Calculated properties

- ordered Ta0.5Nb0.5C (110) in P4/mmm, 6.6 Å film: DFT-PBEsol work function φ 3.64 eV
- Fe2Co in Fmmm, (100) surface, 4.2 Å film: DFT (LDA) work function φ 3.82 eV
- ZrNb2CN2 (010) in Immm, 6.7 Å film: DFT-PBEsol work function φ 2.97 eV
- TiAl2 (010) in Cmmm, 12.1 Å film: DFT-PBEsol work function φ 4.33 eV
- Ti3Mo4 (110) in C2/m, 12.7 Å film: DFT-PBE work function φ 4.32 eV
- HfPtGe2 (100) in Pmn21, 7.6 Å film: DFT (LDA) work function φ 4.47 eV
- FeB (iron monoboride), (001)-oriented slab, about 7 Å thick: DFT-PBE work function φ 4.94 eV
- L10 NiPt (110) in P4/mmm, 7.7 Å film: DFT-PBE work function φ 5.25 eV